- orthorhombic GaAl₃P₂As₂ (Amm2), under an applied pressure of 6 GPa: TM (remark: doubtful: the cell isn't fully relaxed) calculated smallest direct gap 1.326 eV
- tetragonal Sr₂BaIn intermetallic (P4mm), using the Sr₂BaAl cell parameters: DFT-r2SCAN (remark: without LO-TO splitting) highest phonon wavenumber at q = 0 (without LO–TO splitting) 106 cm^-1
- orthorhombic NaAlSTe (I2₁2₁2₁): DFT-r2SCAN hole eff. mass (directional harmonic avg.) 1.273 m0, highest zone-center phonon frequency of the computed cell 433.3 cm^-1
- CsCl-type caesium bromide (Pm3̄m): PET-OMAD-S (machine-learned potential) volume 38 Å3/atom
- hexagonal NaAlAsH (P6₃mc), under an applied pressure of 9 GPa: DFT-r2SCAN (remark: without LO-TO splitting) highest phonon wavenumber at q = 0 (without LO–TO splitting) 1819 cm^-1
- orthorhombic AuGaSSe (I2₁2₁2₁): DFT-HSE06 calculated smallest direct gap 0.766 eV, hole eff. mass (directional harmonic avg.) 0.273 m0
- orthorhombic Cu₂CdVS₂Se₂ (Fmm2): MS-PBEl DOS within ~0.2 eV of E_F 0.354 states/eV per atom, spin polarization near the Fermi level 95.56 %, largest local spin magnetic moment μ_spin 1.446 Bohr magnetons
- orthorhombic RuRh₂Al₄ intermetallic (Cmmm): DFT-PBEsol DOS within ~0.2 eV of E_F 0.386 states/eV per atom, G_H 83.14 GPa, E_VRH 215.2 GPa, polycrystalline Poisson's ratio ν (Hill average) 0.294, longitudinal sound speed in the polycrystalline material 6.502 km s⁻¹, v_t (polycrystal) 3.509 km s⁻¹